Simulation summary

Q: What does HSE06+D3 give for monoclinic GaBrI2 in C2/m (at 4.5 gigapascals)?
A: The longest distance from I to its first shell of neighbours is 2.463 Å and the change in volume is -27.71 %.

Q: What does rVV10 give for IBr in P21/c (at 1 GPa)?
A: The longest distance from I to its first shell of neighbours is 3.005 Å and the change in volume is -5.807 %.

Task: estimate the HSE06+D3 result for yellow mercuric iodide in Cmc2_1 (at 0.5 gigapascals).
Answer: longest distance from I to its first shell of neighbours 2.638 Å and change in volume -7.508 %